Computed values

We ran PET-OMAD-S (machine-learned potential) on ordered In<sub>0.2</sub>Ga<sub>0.4</sub>Al<sub>0.4</sub>As in I-4m2 and found that its mean atomic volume is 24 Å^3/atom.
We ran DFT (PBEsol) on Hg<sub>3</sub>SeTe<sub>2</sub> in I-4m2 (-1.5% uniaxial strain parallel to [100]) and found that its mean atomic volume is 32 Å^3/atom.